Calculated properties

We ran DFT-LDA on the (100) facet of YRh2Si2 (I4/mmm) (4.0 Å film) (remark: doubtful) and found that its average DOS within approximately ±0.2 eV of the Fermi level is 0.729 states/eV per atom.
When PtNi (C2/m) is calculated with DFT (PBE), the net spin moment is 0.52 Bohr magnetons per atom. Experiment gives PtNi (disordered, Fm-3m) a saturation moment per atom of 0.25 μB (disordered, vibrating sample magnetometer).